DFT results

[HSE06] rock-salt terbium monobismuthide (remark: 4f levels left out): calculated electronic band gap = 0.0 eV
[HSE06] monoclinic uranium hafnium sulfide U2HfS6 in C2/m, no. 12: calculated electronic band gap = 1.9 eV
[r2SCAN+rVV10] orthorhombic potassium thallium chloride KTl2Cl3 in Immm, no. 71: calculated electronic band gap = 3.3 eV
[r²SCAN] Sc2PdSn2 in C2/m: calculated electronic band gap = 0.0 eV
[HSE06] cubic sodium tungsten oxide NaWO3 in Pm-3m, no. 221: calculated electronic band gap = 0.0 eV
[HSE06] rhombohedral strontium lanthanum bismuth oxide Sr2LaBiO6 in R-3, no. 148: calculated electronic band gap = 3.8 eV
[HSE06] beta-Hg3K2Ge2S8: calculated electronic band gap = 2.3 eV; vs measured: band gap 2.7 eV (monoclinic)
[HSE06] PdGeS in Pca21: calculated electronic band gap = 0.5 eV
[HSE06] Mg2TcN3 in P-1: calculated electronic band gap = 1.9 eV
[HSE06] hexagonal lutetium tantalum oxide LuTa7O19 in P-6c2, no. 188: calculated electronic band gap = 4.8 eV
[HSE06] cubic TeSe in Fm-3m, no. 225: calculated electronic band gap = 0.0 eV; vs measured: Se0.5Te0.5 (alloy, P3121): optical gap 0.75 eV (approximate, nominal composition, optical absorption)
[HSE06] monoclinic Lu6Si4O17 in P2/c, no. 13: calculated electronic band gap = 6.2 eV